DFT results

We ran SCAN on a N atom occupying an O lattice site (N_O) (site 6 of 8) in TiZr₂GeO₈ [#8] (12.5% N-doped) and found that its total magnetic moment per cell is 1 Bohr magnetons and its largest single-site spin moment (m_max) is 0.286 Bohr magnetons.

When a neutral B-on-P antisite (B_P) in cristobalite-type BPO₄ (supercell size: 30 atoms) is calculated with r²SCAN+rVV10, the total magnetic moment per cell is 2 Bohr magnetons and the largest single-site spin moment (m_max) is 0.413 Bohr magnetons.

We ran DFT-r2SCAN on a Hg atom occupying an Al lattice site (Hg_Al) (site 2 of 2) in Al₄CdO₇ [#15] (6.25% Hg-doped) and found that its total magnetic moment per cell is 1.001 Bohr magnetons and its largest single-site spin moment (m_max) is 0.185 Bohr magnetons.

When Ga substituting for Hg (next to 4 S) in Cd4Hg2S3Se3 [P3m1] (25% Ga) is calculated with PBEsol+D3(BJ) (remark: doubtful), the total magnetic moment per cell is 0.200 Bohr magnetons and the largest single-site spin moment (m_max) is 0.051 Bohr magnetons.

When a neutral Sb vacancy in MgSb2O6 [P42/mnm] (36-atom cell) is calculated with DFT (LDA), the total magnetic moment per cell is 4.944 Bohr magnetons and the largest single-site spin moment (m_max) is 0.628 Bohr magnetons.

When a neutral C vacancy (V_C) in PdNa₂C₂ [#164] (supercell size: 30 atoms) is calculated with DFT-PBEsol, the total magnetic moment per cell is 1.999 Bohr magnetons and the largest single-site spin moment (m_max) is 0.404 Bohr magnetons.

When a Sb atom occupying a Se lattice site (Sb_Se) (site 1 of 4) in Cd₃Se₂Te [#156] (8.33% Sb-doped) is calculated with DFT-PBEsol (remark: doubtful: the moment doesn't fit the electron count, so bands are partly filled on this k-mesh), the total magnetic moment per cell is 0.530 Bohr magnetons and the largest single-site spin moment (m_max) is 0.069 Bohr magnetons.

We ran DFT-PBEsol on a P atom occupying a S lattice site (P_S) (next to 2 Hg and 2 Mn) in Hg₂MnS₃ [#119] (1 of 12 replaced) (remark: doubtful) and found that its total magnetic moment per cell is 0.148 Bohr magnetons and its largest single-site spin moment (m_max) is 3.721 Bohr magnetons.

When a Te atom occupying an As lattice site (Te_As) in zinc-blende AlAs (1 of 16 replaced) is calculated with DFT-r2SCAN (remark: doubtful), the total magnetic moment per cell is 0.108 Bohr magnetons and the largest single-site spin moment (m_max) is 0.001 Bohr magnetons.

When a Pb atom occupying an Al lattice site (Pb_Al) (site 1 of 2) in Al₅GaN₆ [#157] (1 of 15 replaced) is calculated with DFT-PBEsol, the total magnetic moment per cell is 0.926 Bohr magnetons and the largest single-site spin moment (m_max) is 0.130 Bohr magnetons.

When a neutral Al-on-As antisite (Al_As) in ordered AlP₀.₇₅As₀.₂₅ [#38] (32-atom simulation cell, -1% equibiaxial strain parallel to (001)) is calculated with revPBE (remark: doubtful), the total magnetic moment per cell is 0.458 Bohr magnetons and the largest single-site spin moment (m_max) is 0.044 Bohr magnetons.

When a Nb atom occupying a Ti lattice site (Nb_Ti) in baddeleyite-type TiO₂ (25% Nb-doped) is calculated with DFT-r2SCAN, the total magnetic moment per cell is 1 Bohr magnetons and the largest single-site spin moment (m_max) is 0.293 Bohr magnetons.

When a Na atom occupying a Ca lattice site (Na_Ca) in MgCaF₄ [#123] (1 of 4 replaced) is calculated with vdW-DF2, the total magnetic moment per cell is 0.914 Bohr magnetons and the largest single-site spin moment (m_max) is 0.079 Bohr magnetons.

When a Cu atom occupying a Ca lattice site (Cu_Ca) in MnCaLi₃N₃ [#148] (1 of 4 replaced) is calculated with DFT-PBE (remark: doubtful: the moment doesn't fit the electron count, so bands are partly filled on this k-mesh), the total magnetic moment per cell is 0.817 Bohr magnetons and the largest single-site spin moment (m_max) is 1.576 Bohr magnetons.

We ran SCAN on an As atom occupying a Ge lattice site (As_Ge) (next to 1 Ge and 3 Si) in ordered Ge₀.₇₅Si₀.₂₅ [#186] (1-in-24 doping, with -1.6% equibiaxial strain parallel to (0001)) (remark: doubtful) and found that its total magnetic moment per cell is 0.209 Bohr magnetons and its largest single-site spin moment (m_max) is 0.009 Bohr magnetons.

We ran DFT-PBEsol on a neutral Y vacancy (V_Y) in ScYO₃ [#2] (supercell size: 30 atoms) (remark: doubtful: it relaxed to a cell whose proportions differ from the given one's by over 8%) and found that its total magnetic moment per cell is 1 Bohr magnetons and its largest single-site spin moment (m_max) is 0.280 Bohr magnetons.

When a Mn atom occupying a Ga lattice site (Mn_Ga) (site 3 of 4) in Ga₂InN₃ [#156] (1 of 12 replaced) is calculated with DFT-PBEsol (remark: doubtful: the moment doesn't fit the electron count, so bands are partly filled on this k-mesh), the total magnetic moment per cell is 3.873 Bohr magnetons and the largest single-site spin moment (m_max) is 3.392 Bohr magnetons.

When a neutral F vacancy in GaF3 [R-3c] (32-atom cell) is calculated with DFT-PBEsol (remark: doubtful), the total magnetic moment per cell is 0.481 Bohr magnetons and the largest single-site spin moment (m_max) is 0.066 Bohr magnetons.

When a Ga atom occupying a Si lattice site (Ga_Si) (site 1 of 3) in SiO₂ [#5] (1 of 8 replaced) is calculated with r²SCAN+D3(BJ), the total magnetic moment per cell is 1 Bohr magnetons and the largest single-site spin moment (m_max) is 0.185 Bohr magnetons.

We ran PBEsol+U on a Cu atom occupying a Zn lattice site (Cu_Zn) (site 2 of 2) in ordered Cd₀.₂₅Zn₀.₇₅O [#38] (8.33% Cu-doped) and found that its total magnetic moment per cell is 1 Bohr magnetons and its largest single-site spin moment (m_max) is 0.753 Bohr magnetons.

When a Cu atom occupying a Zn lattice site (Cu_Zn) in ilmenite SnZnO₃ (12.5% Cu-doped) is calculated with DFT-PBE, the total magnetic moment per cell is 1 Bohr magnetons and the largest single-site spin moment (m_max) is 0.621 Bohr magnetons.

When a Pb atom occupying an Al lattice site (Pb_Al) in AlGaSc₂O₆ [#146] (1 of 4 replaced) is calculated with mBJ, the total magnetic moment per cell is 1 Bohr magnetons and the largest single-site spin moment (m_max) is 0.289 Bohr magnetons.

We ran PBE+D3 on Ge substituting for Al (site 3 of 4) in Al4Se3S [P3m1] (1 in 16) (remark: doubtful) and found that its total magnetic moment per cell is 0.100 Bohr magnetons and its largest single-site spin moment (m_max) is 0.015 Bohr magnetons.

When a neutral Si vacancy (V_Si) (site 2 of 2) in ordered Ge₀.₂₅Si₀.₇₅O₂ [#12] (supercell size: 36 atoms) is calculated with DFT-PBE (remark: doubtful: the moment doesn't fit the electron count, so bands are partly filled on this k-mesh), the total magnetic moment per cell is 3.446 Bohr magnetons and the largest single-site spin moment (m_max) is 0.339 Bohr magnetons.